amorphous Ga-Zn-O with Ga:Zn = 5:1, O atom (bonded to 2 Ga and 1 Zn at 1.82 to 1.99 Å) (the lower in coupling of 2 such), undefected host, quenched structure no. 3; LAK on r²SCAN geometries (remark: such values missed their lab check; a learned potential made the glass); NQCC C_Q for ¹⁷O 5.42 MHz
amorphous Ga-Zn oxide (Ga:Zn = 1:2), O atom (bonded to 4 Zn; 3.51 Å from the defect) at an O vacancy (charge +2; the missing O was bonded to 2 Ga and 1 Zn; nearest metals Zn at 2.8 Å, Ga at 2.9 Å, Ga at 3.0 Å, Zn at 3.0 Å and Ga at 3.3 Å); LAK on r²SCAN geometries (remark: such values missed their lab check; a learned potential made the glass; includes a lasting rearrangement of the glass; the sign means little, as η is near 1); NQCC C_Q for ¹⁷O 2.57 MHz
amorphous oxide with a metal composition of In:Ga:Zn = 3:2:1, O atom (bonded to 3 In and 1 Ga; 3.30 Å from the defect) at an O vacancy (charge 0; the missing O was bonded to 1 Ga and 3 Zn; nearest metals Zn at 1.6 Å, Ga at 1.7 Å, Zn at 2.3 Å, Zn at 2.5 Å and In at 3.2 Å); DFT-r2SCAN (remark: such values missed their lab check; a learned potential made the glass); NQCC C_Q for ¹⁷O 2.63 MHz; electric field gradient asymmetry parameter 0.52
Ga<sub>2</sub>O<sub>3</sub> (amorphous), O atom (bonded to 3 Ga; 3.21 Å from the defect) at an O vacancy (charge +2; the missing O was bonded to 3 Ga; nearest metals Ga at 2.1 Å, Ga at 2.2 Å, Ga at 3.0 Å, Ga at 3.1 Å and Ga at 3.3 Å); LAK on r²SCAN geometries (remark: such values missed their lab check; a learned potential made the glass); NQCC C_Q for ¹⁷O 5.53 MHz
amorphous Ga-Zn-O with Ga:Zn = 1:1, O atom (bonded to 2 Ga and 1 Zn; to 2 Ga and 2 Zn without the defect; 3.06 Å from the defect) at an O vacancy holding one H (charge +1; as H on metal; the missing O was bonded to 2 Ga and 1 Zn; nearest metals Ga at 1.6 Å, Ga at 2.0 Å, Zn at 2.5 Å, Zn at 3.1 Å and Zn at 3.3 Å); LAK on r²SCAN geometries (remark: such values missed their lab check; a learned potential made the glass); NQCC C_Q for ¹⁷O 4.90 MHz
amorphous In-Ga-O with In:Ga = 1:2, O atom (bonded to 1 In and 2 Ga; 2.43 Å from the defect) at an O vacancy holding two H (charge +2; as one H on metal and a hydroxyl; the missing O was bonded to 1 In and 2 Ga; nearest metals Ga at 1.9 Å, In at 2.2 Å, Ga at 2.5 Å, Ga at 2.8 Å and Ga at 3.6 Å); HSE06 on r²SCAN geometries (remark: such values missed their lab check; a learned potential made the glass); NQCC C_Q for ¹⁷O -3.34 MHz
amorphous InGaZnO4 (cooled at 270 K/ps), O atom (bonded to 1 Ga and 3 Zn; 2.98 Å from the defect) at interstitial H (charge -1; as a hydroxyl; nearest metals Zn at 2.3 Å, Zn at 2.4 Å, In at 3.0 Å, Ga at 3.0 Å and In at 3.0 Å); DFT-r2SCAN (remark: such values missed their lab check; a learned potential made the glass; metals trap two of the electrons, and in HSE06 such forms are almost never as stable as charge +1); NQCC C_Q for ¹⁷O 2.01 MHz; electric field gradient asymmetry parameter 0.73
amorphous oxide with a metal composition of In:Ga:Zn = 10:1:1, O atom (bonded to 3 In; 3.02 Å from the defect) at an O vacancy (charge +2; the missing O was bonded to 3 In; nearest metals In at 1.8 Å, In at 2.4 Å, In at 2.5 Å, In at 3.2 Å and In at 3.3 Å); HSE06 on r²SCAN geometries (remark: such values missed their lab check; a learned potential made the glass); NQCC C_Q for ¹⁷O 4.92 MHz
amorphous Ga-Zn oxide (Ga:Zn = 2:1), O atom (bonded to 2 Ga and 1 Zn; to 2 Ga and 2 Zn without the defect; 2.94 Å from the defect) at an O vacancy (charge +2; the missing O was bonded to 3 Ga; nearest metals Ga at 2.5 Å, Ga at 3.3 Å, Zn at 3.3 Å, Zn at 3.4 Å and Ga at 3.5 Å); LAK on r²SCAN geometries (remark: such values missed their lab check; a learned potential made the glass; includes a lasting rearrangement of the glass); NQCC C_Q for ¹⁷O 3.80 MHz
amorphous In-Zn-O with In:Zn = 1:2, O atom (bonded to 4 Zn; 2.78 Å from the defect) at interstitial H (charge -1; as H on metal; nearest metals Zn at 1.9 Å, In at 1.9 Å, Zn at 1.9 Å, Zn at 3.2 Å and Zn at 3.2 Å); HSE06 on r²SCAN geometries (remark: such values missed their lab check; a learned potential made the glass; usually not the lowest form at this charge; includes a lasting rearrangement of the glass); NQCC C_Q for ¹⁷O 2.51 MHz
amorphous In-Ga-O with In:Ga = 1:1, O atom (bonded to 3 Ga; 3.10 Å from the defect) at interstitial H (charge +1; as a hydroxyl; nearest metals Ga at 2.3 Å, Ga at 2.5 Å, In at 2.7 Å, In at 2.8 Å and Ga at 3.3 Å); HSE06 on r²SCAN geometries (remark: such values missed their lab check; a learned potential made the glass; includes a lasting rearrangement of the glass); NQCC C_Q for ¹⁷O 5.34 MHz
amorphous In-Ga oxide (In:Ga = 2:1), O atom (bonded to 1 In and 2 Ga; 3.24 Å from the defect) at an O vacancy holding one H (charge -1; as H on metal; the missing O was bonded to 2 In and 2 Ga; nearest metals In at 1.9 Å, Ga at 2.1 Å, In at 2.2 Å, Ga at 2.3 Å and Ga at 3.4 Å); LAK on r²SCAN geometries (remark: such values missed their lab check; a learned potential made the glass; it may ionize in a larger cell; metals trap two of the electrons, and in HSE06 such forms are almost never as stable as charge +1; includes a lasting rearrangement of the glass); NQCC C_Q for ¹⁷O 4.37 MHz
amorphous In-Ga-Zn oxide (In:Ga:Zn = 2:1:2), O atom (bonded to 2 In and 1 Ga; 3.25 Å from the defect) at interstitial H (charge -1; as a hydroxyl; nearest metals In at 2.6 Å, In at 2.7 Å, Ga at 2.7 Å, In at 2.8 Å and In at 3.0 Å); HSE06 on r²SCAN geometries (remark: such values missed their lab check; a learned potential made the glass; it may ionize in a larger cell; metals trap two of the electrons, and in HSE06 such forms are almost never as stable as charge +1; includes a lasting rearrangement of the glass); NQCC C_Q for ¹⁷O -4.79 MHz
amorphous oxide with a metal composition of In:Ga:Zn = 1:3:2, O atom (bonded to 3 In and 1 Zn at 1.90 to 2.47 Å), undefected host, quenched structure no. 6; r²SCAN with semicore states (remark: such values missed their lab check; a learned potential made the glass); NQCC C_Q for ¹⁷O -2.25 MHz
amorphous oxide with a metal composition of In:Ga:Zn = 3:1:1, O atom (bonded to 3 In and 1 Zn at 1.96 to 2.24 Å), undefected host, quenched structure no. 7; r²SCAN with semicore states (remark: such values missed their lab check; a learned potential made the glass); NQCC C_Q for ¹⁷O -1.93 MHz
amorphous oxide with a metal composition of In:Ga:Zn = 1:3:6, O atom (bonded to 2 Ga and 2 Zn; 3.80 Å from the defect) at interstitial H (charge +1; as a hydroxyl; nearest metals Zn at 2.3 Å, Ga at 2.5 Å, Ga at 2.6 Å, Zn at 2.7 Å and Ga at 3.1 Å); LAK on r²SCAN geometries (remark: such values missed their lab check; a learned potential made the glass); NQCC C_Q for ¹⁷O -2.14 MHz
amorphous oxide with a metal composition of In:Ga:Zn = 2:3:1, O atom (bonded to 3 Ga; 2.46 Å from the defect) at an O vacancy holding two H (charge 0; as two H on metals; the missing O was bonded to 1 In and 2 Ga; nearest metals In at 1.9 Å, Ga at 2.0 Å, Ga at 2.5 Å, Ga at 3.2 Å and Ga at 3.6 Å); LAK on r²SCAN geometries (remark: such values missed their lab check; a learned potential made the glass; includes a lasting rearrangement of the glass); NQCC C_Q for ¹⁷O 4.69 MHz
amorphous In-Zn-O with In:Zn = 2:1, O atom (bonded to 2 In and 2 Zn; 3.97 Å from the defect) at an O vacancy with one H 3.8 Å away (charge -1; as H on metal; the missing O was bonded to 3 In and 1 Zn; the metals nearest to the vacant site are Zn at 1.8 Å, In at 1.8 Å, In at 2.2 Å, Zn at 2.9 Å and In at 3.2 Å); DFT-r2SCAN (remark: such values missed their lab check; a learned potential made the glass; it may ionize in a larger cell; metals trap two of the electrons, and in HSE06 such forms are almost never as stable as charge +1; the sign means little, as η is near 1); NQCC C_Q for ¹⁷O 3.18 MHz; electric field gradient asymmetry parameter 0.91
amorphous In-Zn-O with In:Zn = 5:1, O atom (bonded to 3 In and 1 Zn; 2.65 Å from the defect) at interstitial H (charge -1; as a hydroxyl; nearest metals Zn at 2.5 Å, In at 2.6 Å, In at 2.9 Å, In at 2.9 Å and In at 3.0 Å); DFT-r2SCAN (remark: such values missed their lab check; a learned potential made the glass; it may ionize in a larger cell; metals trap two of the electrons, and in HSE06 such forms are almost never as stable as charge +1); NQCC C_Q for ¹⁷O 2.92 MHz; electric field gradient asymmetry parameter 0.54
amorphous In-Ga-Zn oxide (In:Ga:Zn = 2:1:1), O atom (bonded to 3 In; 3.94 Å from the defect) at an O vacancy with one H 3.7 Å away (charge -1; as H on metal; the missing O was bonded to 1 In, 1 Ga and 1 Zn; the metals nearest to the vacant site are In at 2.2 Å, In at 2.6 Å, Ga at 3.3 Å, Zn at 3.6 Å and Ga at 3.8 Å); HSE06 on r²SCAN geometries (remark: such values missed their lab check; a learned potential made the glass; it may ionize in a larger cell; metals trap two of the electrons, and in HSE06 such forms are almost never as stable as charge +1; includes a lasting rearrangement of the glass); NQCC C_Q for ¹⁷O 2.93 MHz
amorphous oxide with a metal composition of In:Ga:Zn = 1:4:1, O atom (bonded to 3 Ga at 1.86 to 1.88 Å) (the higher in coupling of 2 such), undefected host, quenched structure no. 4; r²SCAN with semicore states (remark: such values missed their lab check; a learned potential made the glass); NQCC C_Q for ¹⁷O 6.49 MHz
amorphous In-Ga-Zn oxide (In:Ga:Zn = 4:1:1), O atom (bonded to 3 In and 1 Ga; 3.18 Å from the defect) at an O vacancy with one H 3.2 Å away (charge -1; as H on metal; the missing O was bonded to 2 In, 1 Ga and 1 Zn; the metals nearest to the vacant site are Ga at 1.5 Å, In at 1.9 Å, In at 2.1 Å, Ga at 3.7 Å and In at 3.8 Å); HSE06 on r²SCAN geometries (remark: such values missed their lab check; a learned potential made the glass; it may ionize in a larger cell; metals trap two of the electrons, and in HSE06 such forms are almost never as stable as charge +1; includes a lasting rearrangement of the glass); NQCC C_Q for ¹⁷O 2.54 MHz
amorphous In-Zn oxide (In:Zn = 1:3), O atom (bonded to 1 In and 3 Zn; 3.53 Å from the defect) at an O vacancy (charge +2; the missing O was bonded to 1 In and 3 Zn; nearest metals Zn at 2.3 Å, Zn at 2.3 Å, Zn at 2.5 Å, In at 2.5 Å and Zn at 3.1 Å); DFT-r2SCAN (remark: such values missed their lab check; a learned potential made the glass; includes a lasting rearrangement of the glass); NQCC C_Q for ¹⁷O -2.99 MHz; electric field gradient asymmetry parameter 0.77
amorphous In-Ga-O with In:Ga = 3:1, O atom (bonded to 3 In at 2.07 to 2.12 Å), undefected host, quenched structure no. 6; r²SCAN with semicore states (remark: such values missed their lab check; a learned potential made the glass); NQCC C_Q for ¹⁷O 4.29 MHz
amorphous oxide with a metal composition of In:Ga:Zn = 5:1:6, O atom (bonded to 1 In, 1 Ga and 1 Zn; 2.91 Å from the defect) at an O vacancy holding one H (charge -1; as H on metal; the missing O was bonded to 4 Zn; nearest metals Zn at 1.8 Å, Zn at 1.9 Å, Zn at 2.1 Å, Zn at 2.1 Å and Ga at 3.5 Å); HSE06 on r²SCAN geometries (remark: such values missed their lab check; a learned potential made the glass; it may ionize in a larger cell; metals trap two of the electrons, and in HSE06 such forms are almost never as stable as charge +1); NQCC C_Q for ¹⁷O 5.78 MHz
amorphous oxide with a metal composition of In:Ga:Zn = 2:1:3, O atom (bonded to 1 Ga and 3 Zn; 2.77 Å from the defect) at interstitial H (charge -1; as H on metal; nearest metals In at 1.8 Å, Ga at 1.9 Å, Zn at 2.5 Å, Zn at 3.2 Å and In at 3.3 Å); DFT-r2SCAN (remark: such values missed their lab check; a learned potential made the glass; usually not the lowest form at this charge; includes a lasting rearrangement of the glass); NQCC C_Q for ¹⁷O 2.73 MHz; electric field gradient asymmetry parameter 0.23
amorphous oxide with a metal composition of In:Ga:Zn = 1:1:4, O atom (bonded to 2 In and 2 Zn; 3.26 Å from the defect) at an O vacancy holding one H (charge -1; as H on metal; the missing O was bonded to 1 In and 3 Zn; nearest metals Zn at 1.7 Å, Zn at 1.9 Å, Zn at 2.0 Å, In at 2.4 Å and Zn at 3.6 Å); LAK on r²SCAN geometries (remark: such values missed their lab check; a learned potential made the glass; it may ionize in a larger cell; metals trap two of the electrons, and in HSE06 such forms are almost never as stable as charge +1; includes a lasting rearrangement of the glass); NQCC C_Q for ¹⁷O -1.73 MHz
amorphous In-Ga-O with In:Ga = 1:5, O atom (bonded to 3 Ga; 3.07 Å from the defect) at interstitial H (charge -1; as a hydroxyl; nearest metals Ga at 2.4 Å, Ga at 2.6 Å, Ga at 2.7 Å, Ga at 2.7 Å and Ga at 2.8 Å); LAK on r²SCAN geometries (remark: such values missed their lab check; a learned potential made the glass; metals trap two of the electrons, and in HSE06 such forms are almost never as stable as charge +1); NQCC C_Q for ¹⁷O 4.71 MHz
amorphous In-Zn-O with In:Zn = 1:1, O atom (bonded to 1 In and 3 Zn; 3.05 Å from the defect) at interstitial H (charge -1; as H on metal; nearest metals Zn at 1.6 Å, In at 1.9 Å, Zn at 2.2 Å, In at 3.2 Å and In at 3.2 Å); LAK on r²SCAN geometries (remark: such values missed their lab check; a learned potential made the glass; usually not the lowest form at this charge; the sign means little, as η is near 1); NQCC C_Q for ¹⁷O -0.73 MHz
amorphous Ga-Zn-O with Ga:Zn = 1:5, O atom (bonded to 1 Ga and 3 Zn; 3.71 Å from the defect) at an O vacancy with one H 2.3 Å away (charge -1; as H on metal; the missing O was bonded to 1 Ga and 3 Zn; the metals nearest to the vacant site are Zn at 1.3 Å, Ga at 1.5 Å, Zn at 2.0 Å, Zn at 2.4 Å and Zn at 3.5 Å); DFT-r2SCAN (remark: such values missed their lab check; a learned potential made the glass; metals trap two of the electrons, and in HSE06 such forms are almost never as stable as charge +1; the sign means little, as η is near 1); NQCC C_Q for ¹⁷O -2.08 MHz; electric field gradient asymmetry parameter 0.98
amorphous oxide with a metal composition of In:Ga:Zn = 1:2:1, O atom (bonded to 1 In and 2 Ga; 2.86 Å from the defect) at interstitial H (charge -1; as H on metal; nearest metals Ga at 1.6 Å, Zn at 2.6 Å, Ga at 2.8 Å, Zn at 2.9 Å and In at 3.0 Å); HSE06 on r²SCAN geometries (remark: such values missed their lab check; a learned potential made the glass; usually not the lowest form at this charge; includes a lasting rearrangement of the glass); NQCC C_Q for ¹⁷O 5.68 MHz